{"formula": "TiPt₆Sn", "sg": "P4/mmm", "xc": "vdW-DF", "volume per atom [Å^3/atom]": 16.9}